First-principles data

According to HSE06 on r2SCAN geometries, a Zn atom (bonded to 4 O; 3.71 Å from the defect) at an O vacancy (charge +2; the missing O was bonded to 2 Ga and 2 Zn; nearest metals Ga at 2.1 Å, Zn at 2.2 Å, Zn at 2.5 Å, Ga at 2.6 Å and Ga at 3.4 Å) in amorphous phase of In-Ga-Zn-O with 1:2:1 cation stoichiometry (remark: such values missed their lab check; a learned potential made the glass; the sign means little, as η is near 1) has a quadrupole coupling C_Q of ⁶⁷Zn of -16.9 MHz.
According to PBEsol on rescaled r2SCAN geometries, B_i diffusion in WN [Pm-3m] (remark: not checked against measurements; a lower path may have been missed) has a migration barrier for diffusion in three dimensions (without zero-point energy) of 5.34 eV and a migration barrier for diffusion in three dimensions (with zero-point energy from r2SCAN) of 5.31 eV.
At the optB86b-vdW on r2SCAN geometries level, Os diffusion via vacancies in Ti2AlN [P63/mmc] (substitutional on the Al site, paired with V_Al) (remark: not checked against measurements) shows a solute-vacancy binding energy (positive if they attract) of 0.05 eV.
At the r2SCAN with a full core hole level, an O atom (neighbours Zn at 1.90 Å (which has 5 O), In at 2.13 Å (5 O), In at 2.14 Å (6 O)) in amorphous phase of In-Ga-Zn-O with 10:1:1 cation stoichiometry (pristine, quenched model 5, 1 eV broadening, energies calibrated against the measured ZnO peak) (remark: such values missed their lab check; a learned potential made the glass) shows a peak energy of the O K-edge absorption (5th of 5 peaks) of 545.8 eV.
At the r2SCAN molecular dynamics level, one impact of a neutral 25 eV Ar atom on α-quartz SiO2(0001) (9.7 geminal silanols per nm²) with 9.7 OH per nm² replaced by F (incident along the surface normal, aim point 0.1 Å from the topmost Si, trajectory 0.91 Å from F (1.3 Å above the top) and 0.10 Å from a top Si, T = 0 K, depth measured down from the topmost host atom (negative above)) (remark: the total energy wasn't well conserved; one trajectory, not a mean) shows a kinetic energy of the slab (at 1.2 fs) of 0.00 eV, a kinetic energy of the slab (at 7.1 fs) of 0.00 eV, a kinetic energy of the slab (at 13 fs) of 0.05 eV, a kinetic energy of the slab (at 20.4 fs) of 3.02 eV, a kinetic energy of the slab (at 29.8 fs) of 11.34 eV and a kinetic energy of the slab (at 44.2 fs) of 11.70 eV.
According to PBEsol on rescaled r2SCAN geometries, an extra C atom in amorphous TaC (mean over cells, without zero-point energy) (remark: not checked against measurements; the glass itself settled at a site, which makes this unsure; a cell of the glass isn't fully settled; the settled glass's own saddles weren't calculated, which makes the barrier unsure; a most stable site has a host atom moved to another place, and a lower one may have been missed; the chain of hops may not join up in DFT; exchange with the host's own atoms wasn't searched, and may be easier; for H in metallic glasses such barriers are mostly above the measured ones; a learned potential made the glass) has an activation energy of diffusion of 3.11 eV.
At the optB86b-vdW level, a bilayer of SnSSe (Se-Sn-S from the bottom) on HfSe2 midway between AbC AbC and AbC BcA stacking (sites lettered from the bottom, anions in capitals, strained to a common lattice) (remark: not checked against measurements) shows an electrostatic potential step (vacuum above minus below) of -360.0 mV.
At the HISS level, an O vacancy with added N near the interface of amorphous SiO2 on amorphous InGaZnO4 (model 2) (0.5 Å into the amorphous InGaZnO4 from interface 2) (remark: one site in one model; includes a wider rearrangement of the stack; the same calculation in HSE06 missed its lab check) shows a transition level above valence band of amorphous InGaZnO4 (+4/+2) of 1.40 eV.
At the r2SCAN ΔSCF level, the (Se_S + Se_S) complex in 2H-MoS2 (2H polytype, at the measured lattice, charge 0, atom: S with 3 Mo at 2.40 Å, 5.5 Å from the defect) (remark: such values missed their lab check, which had only other elements) shows a core-level S 2p binding-energy shift (relative to the perfect crystal) of -0.04 eV, an initial-state part of the S 2p shift (relative to the perfect crystal) of -0.03 eV and a final-state (screening) part of the S 2p shift (relative to the perfect crystal) of -0.01 eV.
At the LAK ΔSCF on r2SCAN geometries level, an O atom (of a hydroxyl; neighbours Zn at 2.05 Å (which has 5 O), Zn at 2.05 Å (4 O); H at 0.974 Å; 0.97 Å from the defect) at interstitial H (charge -1; as a hydroxyl; nearest metals Zn at 2.5 Å, Zn at 2.7 Å, In at 2.8 Å, In at 2.8 Å and In at 3.0 Å) in In-Zn-O in the amorphous phase (In:Zn at. ratio 1:1) (remark: a learned potential made the glass; it may ionize in a larger cell; metals trap two of the electrons, and in HSE06 such forms are almost never as stable as charge +1; without the cell's charged background, about 0.2 eV higher per unit of positive charge) shows a core-level O 1s binding-energy shift (relative to its element's mean in the defect-free film) of 0.28 eV.
At the r2SCAN+rVV10//rev-vdW-DF2 level, atomic Co adsorbed on Al/Co-terminated CoAl(110) precovered with 6.6 Cl per nm² (surface cell area 0.91 nm²) (remark: the same calculation in rev-vdW-DF2 missed its lab check on clean surfaces; the energy of spin polarization is rev-vdW-DF2's; the slab's lower magnetic state isn't used) shows a formation energy (against Co(s)) of 1.16 eV.
At the r2SCAN level, a Zn atom (bonded to 4 O; 3.81 Å from the defect) at an O vacancy (charge +2; the missing O was bonded to 2 Ga and 1 Zn; nearest metals Ga at 2.0 Å, Zn at 2.5 Å, Zn at 3.1 Å, Ga at 3.2 Å and Zn at 3.4 Å) in amorphous In-Ga-Zn oxide (In:Ga:Zn = 1:3:6) (remark: such values missed their lab check; a learned potential made the glass; includes a lasting rearrangement of the glass) shows a quadrupole coupling C_Q of ⁶⁷Zn of -21.7 MHz and a field-gradient asymmetry η of 0.69.
At the ωB97M-V//ωB97X-D3(BJ) level, the gas-phase abstraction WH2Cp2 + F → WHCp2 + HF (remark: this method missed its lab check on activation energies; strong spin-orbit coupling is left out) shows an activation enthalpy at 298 K (from separated reactants, doublet path) of -188.3 kJ/mol.
According to r2SCAN, a Ga atom (bonded to 5 O at 1.88 to 1.98 Å) in In-Ga-O in the amorphous phase (In:Ga at. ratio 1:5) (defect-free, melt-quenched sample 5) (remark: such values missed their lab check; a learned potential made the glass) has a quadrupole coupling C_Q of ⁷¹Ga of 22.6 MHz and a field-gradient asymmetry η of 0.47.
At the PW6B95-D3(BJ)//ωB97X-D3(BJ) level, the gas-phase insertion reaction of SiCl2 with Nb(CH3)3Cl2 giving Nb(SiCl2CH3)(CH3)2Cl2 (remark: the same calculation in ωB97M-V missed its lab check on activation energies; a lower saddle may exist) shows an activation enthalpy at 298 K (from separated reactants, singlet path) of 6.4 kJ/mol.
At the HSE06 level, the (Ca_Hf + Li_i) complex in baddeleyite-type HfO2 (charge 0, spin 1/2, about C1 symmetry, nucleus: O with 2 Hf at 2.07 to 2.12 Å, 1 O at 2.29 Å and 1 Ca at 2.36 Å, with the most spin) (remark: this charge is never the stable one) shows an isotropic ¹⁷O hyperfine coupling a of -61.3 MHz, an axial ¹⁷O hyperfine coupling b (A∥ = a + 2b) of -91.3 MHz, a quadrupole coupling eQVzz/h of ¹⁷O of -10.2 MHz, a field-gradient asymmetry η of 0.38, a net spin on the atom (in its Voronoi cell) of 0.582 electrons and a net s spin on the atom (in its PAW sphere) of 0.012 electrons.
According to r2SCAN, an O atom (bonded to 3 Ga; 2.67 Å from the defect) at interstitial H (charge -1; as a hydroxyl; nearest metals Zn at 2.4 Å, Ga at 2.4 Å, Ga at 2.4 Å, Ga at 2.5 Å and Ga at 2.7 Å) in amorphous phase of In-Ga-Zn-O with 1:4:1 cation stoichiometry (remark: not checked against measurements; a learned potential made the glass; metals trap two of the electrons, and in HSE06 such forms are almost never as stable as charge +1; includes a lasting rearrangement of the glass; without the cell's charged background, about 0.2 eV higher per unit of positive charge; with the core hole its sign may differ) has an initial-state O 1s binding-energy shift (relative to its element's mean in the defect-free film) of 0.02 eV and an initial-state O 1s binding-energy shift (relative to the same atom without the defect) of -0.42 eV.
According to optB88-vdW//rev-vdW-DF2, *N2H4 → *NH2NH + *H on Mo(321) predosed with iodine to 6.3 atoms nm⁻² (surface cell area 1.11 nm²) (remark: not checked against measurements) has a reaction energy (each species adsorbed separately) of -0.67 eV.
At the rev-vdW-DF2 level, an ordered monolayer of the thiol C10H5F17S (R-SH → RS* + H*, R = 1H,1H,2H,2H-perfluorodecyl, H* on a surface anion) on bare rutile SnO2(110) (1.86 molecules/nm², 2 per cell) (remark: this kind of calculation missed its lab check; sensitive to the slab's thickness) shows a monolayer thickness (from the uncoated surface's top atom to the molecules', not counting H) of 8.2 Å.
According to r2SCAN, Ni_Al in zinc-blende AlAs [F-43m] (lowest-energy structure taken separately for each charge) (remark: not checked against measurements) has a relaxation volume (charge 0) of -5.7 Å³, a slope of the formation energy with tensile biaxial strain in the (001) plane (charge 0) of 28 meV/% and a slope of the formation energy with tensile strain under uniaxial stress along [110] (charge 0) of 14 meV/%.
At the RPBE//rev-vdW-DF2 level, SiCl4 adsorbed on a silicon-terminated C54 TiSi2(111) surface already carrying 8.8 CH3 per square nanometer (surface cell area 1.36 nm²) (remark: the same calculation in rev-vdW-DF2 missed its lab check on clean surfaces; the surface itself rearranges; may include a further rebuilding of the surface) shows an adsorption energy (negative if bound) of 0.19 eV and a change in adsorption energy from the clean surface (positive if weaker) of -0.02 eV.
At the ωB97X-D3(BJ) level, gaseous W(SiCl2CH3)(CH3)5 shows a dipole moment of 3.35 D.
At the PW6B95-D3(BJ)//ωB97X-D3(BJ) level, the reactant complex of the gas-phase ligand exchange TaI5 + Al(N(CH3)2)3 → Ta(N(CH3)2)I4 + Al(N(CH3)2)2I (2S+1 = 1) (remark: not checked against measurements) shows an enthalpy at 298 K relative to the separated reactants of -46.3 kJ/mol.
At the ωB97M-V//ωB97X-D3(BJ) level, an intermediate of the gas-phase ligand exchange VOCl3 + Al(N(CH3)2)3 → VO(N(CH3)2)Cl2 + Al(N(CH3)2)2Cl (S = 0, new bonds formed and old bonds not yet broken) (remark: not checked against measurements) shows an enthalpy at 298 K relative to the separated reactants of -130.9 kJ/mol.